Crystal  Case  Functional  Remark  Lower limit of log10 r_uptake(Cu(111)) − log10 r_uptake(AlN) at 150 °C  Lower limit of log10 r_uptake(Cu(111)) − log10 r_uptake(AlN) at 250 °C  Lower limit of log10 r_uptake(Cu(111)) − log10 r_uptake(AlN) at 350 °C
uncovered Cu(111) compared with a NH₂/NH₃ (3:1)-terminated AlN(0001) surface, one group per top Al atom  initial uptake of bis(cyclopentadienyl)dimethylhafnium with no inhibitor, precursor at 10 Pa  transition-state theory on r2SCAN+rVV10 (no better than guessing on published processes)  this method missed its lab check on sticking probabilities; first steps on ideal surfaces, not a film's selectivity; the limits are for a further step that takes 1 s or no time; this approach missed its lab check on selectivity; uptake on AlN is rough; uptake on Cu(111) may be too high  18.7  15.3  13.0